Computed values

At the PBEsol level, cubic strontium manganite (remark: not the ground state) shows an enthalpy of formation of -2.4 eV per atom. At the PET-OMat-S (machine-learned potential) level, tetragonal Ba2MnMoSe6 (No. 87) (remark: not the ground state) shows an enthalpy of formation of -0.9 eV per atom. According to PBEsol, tetragonal CaSnPb2 (No. 123) has an enthalpy of formation of -0.4 eV per atom. According to PBE, trigonal ordered Ge0.5Si2Sn0.5C2 (No. 156) has an enthalpy of formation of 0.3 eV per atom. At the LDA level, HfTaS3Se (P3m1) (remark: doubtful: it includes the strain energy of another functional's geometry) shows an enthalpy of formation of -1.3 eV per atom. According to SevenNet-l3i5 (machine-learned potential), rhombohedral ordered Au3Ga0.5Al0.5H6 (No. 166) has an enthalpy of formation of 0.4 eV per atom. At the LDA level, trigonal AuCu5I6 (No. 156) (remark: doubtful: it includes the strain energy of another functional's geometry) shows an enthalpy of formation of -0.3 eV per atom. At the r²SCAN level, Hg2Zn2S3Se (P3m1) (remark: doubtful: it includes the strain energy of another functional's geometry) shows an enthalpy of formation of -0.6 eV per atom. At the PBEsol level, cubic Ca2TiMoO6 (No. 225) shows an enthalpy of formation of -2.9 eV per atom. At the revPBE+D3(BJ) level, trigonal ordered Ge0.5Si0.5N (No. 156) (remark: doubtful: it includes the strain energy of another functional's geometry) shows an enthalpy of formation of -0.5 eV per atom. At the SevenNet-0 (machine-learned potential) level, trigonal ThZr2O6 (No. 162) shows an enthalpy of formation of -3.5 eV per atom. At the PET-OMat-S (machine-learned potential) level, In2PAs (Cm) shows an enthalpy of formation of -0.2 eV per atom. According to vdW-DF-cx, fluorite-type Al2Cu has an enthalpy of formation of -0.2 eV per atom. Experiment gives Al2Cu (θ, I4/mcm) a formation enthalpy of -40.2 kJ/mol. At the PET-OMat-S (machine-learned potential) level, tetragonal ZrCu (No. 129) shows an enthalpy of formation of -0.1 eV per atom. At the PET-OMAD-S (machine-learned potential) level, cubic Zr5SiN8 (No. 216) shows an enthalpy of formation of -1.5 eV per atom. At the PET-OMat-S (machine-learned potential) level, cubic Cd3SnTe4 (No. 221) shows an enthalpy of formation of -0.3 eV per atom.